Task: estimate the r2SCAN meta-GGA result for MnO6Sr2Zr (Fm-3m, #225) (remark: not the ground state).
Answer: B0 181 GPa

Q: What does r2SCAN+D4 give for Sr2CN2F2 (P-3m1)?
A: The V/N is 16.7 Å^3/atom.

Q: What does rVV10 give for MnSbTe (P3m1)?
A: The V/N is 25.5 Å^3/atom.

Task: estimate the r2SCAN meta-GGA result for the Pt_Mg defect (site 2 of 2) in magnesium orthosilicate (Mg2SiO4) (P-3m1, #164) (1 in every 12 substituted).
Answer: total magnetization of the cell 2 μB and maximum site-projected spin moment 1.300 μB

Task: estimate the HSE06 hybrid DFT result for the (010) surface of Cu2ZnSiSSe3 (Cm) (15.4 Å film).
Answer: theoretical electronic band gap 2.11 eV

Q: What does r2SCAN meta-GGA give for MoNb5Sn2 (P-4m2, #115)?
A: The N(E) within ~0.4 eV of EF is 0.966 states/eV per atom.

Task: estimate the HSE06 hybrid DFT result for the Be_Mg defect (site 1 of 2) in ordered Mg0.375Cd0.375Zn0.25S (P-4, #81) (1 in every 6 substituted).
Answer: substitution energy 1.11 eV

Task: estimate the r2SCAN meta-GGA result for a (100) slab of AsHfP (P4/nmm, #129) (3.6 Å thin film).
Answer: theoretical electronic band gap 0.56 eV